DFT results

formula & space group & case & functional & remark & result \\
\hline
CH3 adsorbed on NiAl(110) exposing both Al and Ni atoms & - & - & r²SCAN+rVV10//rev-vdW-DF2 & the same calculation in rev-vdW-DF2 missed its lab check on binding energies & harmonic free energy of adsorption at 10 Pa (200 °C) -0.46 eV; harmonic free energy of adsorption at 10 Pa (300 °C) -0.22 eV; harmonic free energy of adsorption at 10 Pa (400 °C) 0.02 eV \\
the 180° domain wall on (100) in polar orthorhombic (Pca21) Hf0.75Zr0.25O2 & - & with the tetragonal pattern kept and the polar layers in register, cations ordered with one Zr in each 12-atom cell & PBEsol & not checked against measurements & wall energy 228.4 mJ/m²; barrier for the whole wall to move one step (with oxygen staying in its cation tetrahedron) 109.8 mJ/m²; change in polarization across the wall (with oxygen staying in its cation tetrahedron) 108.8 μC/cm² \\
scission of surface-bound AlH(CH2CHCH2) into surface-bound AlH and CH2CHCH2 on the Al/Co termination of CoAl(110) & - & - & rev-vdW-DF2 & this method missed its lab check; the barrier may be too low, as DFT didn't follow the whole path & activation barrier from the adsorbed reactant 0.96 eV \\
(2×2) phase of fcc-site O on Ir(111) at 1/4 ML coverage & - & surface O atom (bonded to 2 Ir, and to B of the adsorbate; 0.3 Å above the adsorbate-free surface's top heavy atom) beside intact adsorbed BF3, surface coverage 0.98 nm⁻² & RPBE ΔSCF on r²SCAN+rVV10 geometries & its lab check passed, but had no case like this; a bond of the surface opens & core-level O 1s binding energy (from the Fermi level, calibrated to one measured line) 530.01 eV \\
4H-SiC & P6_3mc & complex formed by a vacant silicon site and the hydrogen interstitial, 4H polytype, charge -1, spin 1, on the hexagonal site of Si, about C3v symmetry, nucleus: C with 4 Si at 1.88 to 1.90 Å, 2.97 Å from the atom with the most spin, mean of 3 alike & HSE06 & - & isotropic ¹³C hyperfine coupling a 4.60 MHz; axial ¹³C hyperfine coupling b (A∥ = a + 2b) 1.29 MHz; net spin on the atom (in its Voronoi cell) 0.022 electrons; net s spin on the atom (in its PAW sphere) 0.002 electrons; net p spin on the atom (in its PAW sphere) 0.013 electrons \\
perovskite SrTiO3 with 1 Ti replaced by Zr in a supercell of 4 formula units & - & (001)-oriented film under -2% biaxial strain, space group P4 & r²SCAN+rVV10 & not checked against measurements; for one orientation of the dopants & share of O in the valence band edge 0.97; share of Ti in the conduction band edge 0.96 \\
hydroxylated monoclinic ZrO2(-111), with 4.5 bridging OH per nm², carrying the product of O-H* + Ru(tmm)(CO)3 → O-Ru(CO)3(tmm·H)* & - & reaction Ru(CO)3(tmm·H)* + H2 → RuH(CO)3* + tmm·H2, 1.33 nm² slab cell, gas phase at 10 Pa & transition-state theory on ωB97M-V//r²SCAN+rVV10 & not checked against measurements; with estimated vibrations & log10 of the net rate per site in s⁻¹, ignoring competing reactions (150 °C) -13.4; log10 of the net rate per site in s⁻¹, ignoring competing reactions (250 °C) -10.4; log10 of the net rate per site in s⁻¹, ignoring competing reactions (350 °C) -8.3; log10 of the net rate per site in s⁻¹, ignoring competing reactions (450 °C) -6.8 \\
SiMe3(NMe2) adsorbed on diamond(100)-(2×1), with one H on each dimer atom & - & coverage 0.99 per nm², intact & ωB97M-V//r²SCAN+rVV10 & not checked against measurements & adsorption energy (negative if bound) -0.65 eV \\
polar orthorhombic (Pca21) ZrO2 with Sc on 6.25% of the cation sites and V on 6.25% of the cation sites & - & 0 GPa, Zr28Sc2V2O64 quasirandom supercell, single configuration & HSE06 & not checked against measurements; the polar phase is strongly distorted & Hill bulk modulus 175 GPa; Hill shear modulus 77 GPa \\
HfF4 adsorbed on α-cristobalite SiO2(101) with 2.4 –OSi(CH3)3 and 2.4 –OH per nm² & - & coverage 0.61 × 10¹⁴ cm⁻², molecular state & r²SCAN+rVV10 & not checked against measurements; distant slab atoms move, so it may depend on the cell's size; one of several forms of this termination & adsorption energy (negative if bound) -1.24 eV \\
bare Cu(111) surface & - & reaction Ru(EtCp)2 → C14H17Ru* + H* (by C-H scission; Ru(EtCp)2 = bis(ethylcyclopentadienyl)ruthenium) at a full inhibitor layer of butylamine (bound by BuNH2 → C4H10N* + ½ H2; 6.1 per nm²), less one molecule per cell,, A = 1.48 nm² per cell & r²SCAN+rVV10 & an unconfirmed saddle & reacting C-H distance at the transition state 1.85 Å; reacting H-Cu distance at the transition state 1.66 Å; reacting C-Cu distance at the transition state 2.24 Å \\
gas-phase reaction AlPhCl2 → AlCl2 + Ph & - & - & ωB97M-V//PBE0-D3(BJ) & not checked against measurements & bond dissociation enthalpy at 298 K 401.8 kJ/mol; Gibbs energy of reaction at 298 K and 1 bar 347 kJ/mol; Gibbs energy of reaction at 500 K and 1 bar 308 kJ/mol; Gibbs energy of reaction at 700 K and 1 bar 270 kJ/mol \\
gas-phase reaction AlMe3 → AlMe2 + Me & - & - & PBE0-D3(BJ) & not checked against measurements & bond dissociation enthalpy at 298 K 332.0 kJ/mol; reaction entropy at 298 K and 1 bar 150 J/(mol K) \\
SiCl4 adsorbed on a bare GaN(10-10) slab & - & coverage 1.01 × 10¹⁴ cm⁻², molecular state & r²SCAN+rVV10 & at best metastable, as a reacted form is lower in r2SCAN+rVV10 & deformation energy of the surface 0.02 eV; deformation energy of the adsorbate 0.04 eV; interaction energy of the deformed adsorbate and surface -0.71 eV; nonlocal dispersion term of the adsorption energy -0.35 eV; zero-point energy change on adsorption 0.01 eV; highest harmonic wavenumber of the adsorbate 635 cm-1 \\
atomic B on the Si-terminated C54-TiSi2(111) surface & - & axes a < b < c, 1.5 B atoms/nm², most stable site & rev-vdW-DF2 & the clean surface is partly reconstructed & vibrational frequency of B in the fixed host (lowest of three modes) 360 cm⁻¹; vibrational frequency of B in the fixed host (middle of three modes) 567 cm⁻¹; vibrational frequency of B in the fixed host (highest of three modes) 752 cm⁻¹ \\
amorphous In-Zn oxide (In:Zn = 1:1) & - & O atom (bonded to 4 In; 3.21 Å from the defect) at interstitial H (charge -1; as a hydroxyl; nearest metals In at 2.6 Å, In at 2.6 Å, Zn at 2.7 Å, In at 2.7 Å and Zn at 2.7 Å) & r2SCAN & such values missed their lab check; a learned potential made the glass; the structure isn't a minimum in HSE06; it may ionize in a larger cell; metals trap two of the electrons, and in HSE06 such forms are almost never as stable as charge +1; includes a lasting rearrangement of the glass & quadrupole coupling C_Q of ¹⁷O -1.78 MHz; field-gradient asymmetry η 0.61 \\